{"formula": "WSe2", "case": "recoiling Se atom, 2H polytype, bonded to 3 W, 150-atom cell at 0 K, at r2SCAN+rVV10's lattice, kicked about 3° off [000-1], 128° from pointing at a bonded neighbour, on a line that passes 0.2 Å from the W atom 4.9 Å ahead", "xc": "r²SCAN molecular dynamics", "peak displacement of the struck atom (6.91 eV recoil) [angstrom]": 1.65, "peak displacement of the struck atom (8.29 eV recoil) [angstrom]": 1.90, "peak displacement of the struck atom (9.95 eV recoil) [angstrom]": 2.19, "peak displacement of the struck atom (11.9 eV recoil) [angstrom]": 2.46, "peak displacement of the struck atom (14.3 eV recoil) [angstrom]": 2.68, "peak displacement of the struck atom (17.2 eV recoil) [angstrom]": 2.85}
{"formula": "GaP", "sg": "F-43m", "case": "recoiling Ga atom, bonded to 4 P, 144-atom cell at 0 K, kicked along [-1 1 0.2], 43° from pointing at a bonded neighbour, on a line that passes 0.5 Å from the Ga atom 3.8 Å ahead", "xc": "r²SCAN molecular dynamics", "peak displacement of the struck atom (6.91 eV recoil) [angstrom]": 2.12, "peak displacement of the struck atom (8.29 eV recoil) [angstrom]": 2.39, "peak displacement of the struck atom (9.95 eV recoil) [angstrom]": 2.72, "peak displacement of the struck atom (11.9 eV recoil) [angstrom]": 3.25, "peak displacement of the struck atom (13.1 eV recoil) [angstrom]": 4.95, "peak displacement of the struck atom (14.3 eV recoil) [angstrom]": 4.91}